DFT-LDA run on Al2B2N3P (Pmm2) finished: mean electron effective mass = 0.34 m_e
r2SCAN meta-GGA run on Zr3HfO8 (P-4m2), [110] axis strained uniaxially by +1.6% finished: mean electron effective mass = 0.88 m_e
PW91 run on ZrSe2 (zirconium(IV) selenide), 2D sheet finished: mean electron effective mass = 0.38 m_e
PBE+D4 run on Al2Se3 (dialuminum triselenide) (R3), +2.25% biaxial (0001) strain at constant perpendicular cell length finished: mean electron effective mass = 0.18 m_e
DFT-LDA run on Cd5SSe2Te2 (Imm2) finished: mean electron effective mass = 0.04 m_e
DFT (PBE) run on AlGa2LuO6 (R3) finished: mean electron effective mass = 0.30 m_e
optB88-vdW run on BiNbLi2O6 (R3), +4.5% (0001) biaxial strain (remark: doubtful) finished: mean electron effective mass = 0.72 m_e
DFT (PBE) run on MgSiO3 (magnesium metasilicate) (C2/m), [010] axis strained uniaxially by +1.5% finished: mean electron effective mass = 0.42 m_e
revPBE+D3(BJ) run on CdPbSSe (R3m), P = 2 GPa finished: mean electron effective mass = 0.21 m_e
RPBE run on InLaSrO4 (I4mm) finished: mean electron effective mass = 0.39 m_e
DFT (PBE) run on Zr2Hf2Se3S5, 2D sheet, isotropic in-plane strain of +3% finished: mean electron effective mass = 0.51 m_e
DFT-LDA run on SnGe2Si3N8 (Pm), P = 10 GPa finished: mean electron effective mass = 0.46 m_e
DFT (PBE) run on VNb2TaO10 (Pm), P = 1.5 GPa finished: mean electron effective mass = 1.38 m_e
PBEsol+D3(BJ) run on tetragonal germanium(IV) oxide, P = 8 GPa finished: mean electron effective mass = 0.24 m_e
r2SCAN meta-GGA run on MgCdZn2O4 (P3m1) finished: mean electron effective mass = 0.21 m_e
DFT (PBE) run on TiSiO4 (P63mc) finished: mean electron effective mass = 2.86 m_e